Computed values

| Compound | Symmetry | Functional | E_form [eV per atom] |
|---|---|---|---|
| Ni2Cs2C6O15 | R-3c | r2SCAN+U | -1.57 |
| FeB3 | P63/mmc | r2SCAN meta-GGA | -0.08 |
| PbMnHf | P4/nmm | r2SCAN meta-GGA | -0.01 |
| W8HgCu7O32 | C2 | r2SCAN+U | -1.71 |
| Ba2N | Fd-3m | r2SCAN+rVV10 | -0.59 |
| Al9Ir3Sc2 | C2/c | r2SCAN meta-GGA | -0.90 |
| Ir5Sn4I2 | P-3m1 | r2SCAN meta-GGA | -0.11 |
| TiHf23O24N16 | Pmm2 | r2SCANh | -2.97 |